{"formula": "cubic ordered In₀.₂₅Al₀.₇₅As", "sg": "P4̄3m", "case": "substitutional Zn impurity at the Al site (Zn_{Al}), an ordered alloy", "xc": "HSE06", "distance from the Zn atom to its nearest neighbour, As (charge 0) [Å]": 2.44, "displacement of the Zn atom from the lattice site (charge 0) [Å]": 0.12, "distance from the Zn atom to its nearest neighbour, As (charge -1) [Å]": 2.47, "displacement of the Zn atom from the lattice site (charge -1) [Å]": 0.00}